Calculated properties

## Gd2NCl3 (Pbcn)
PBEsol+SOC results
remark: doubtful
largest atomic spin magnetic moment: 6.739 Bohr magnetons
maximum magnitude of the site-projected orbital moment: 0.022 Bohr magnetons

## magnesium tetraboride (Pnma), Sc substituting for Mg (ScMg), 1 in 8
hybrid DFT (HSE06) results
calculated maximum gap around the Fermi energy: 0.238 eV
calculated occupied-unoccupied gap: 0.000 eV

## Mo2WSe2Te4 (P-6m2), P substituting for Te (PTe) (site 2 of 2), 1 in 16
hybrid DFT (HSE06) results
remark: doubtful: it includes the strain energy of another functional's geometry
substitutional energy: 0.66 eV

## YInSnBr6 (yttrium indium tin bromide) (P312), neutral Sn self-interstitial (Sn_{i}), 27-atom cell
hybrid DFT (HSE06) results
calculated maximum gap around the Fermi energy: 2.049 eV
calculated occupied-unoccupied gap: 2.049 eV